Calculated properties

| Crystal | Space group | Method | E_form [eV atom⁻¹] |
|---|---|---|---|
| BaLaCuSe3 | Pnma | r²SCAN+rVV10 | -1.88 |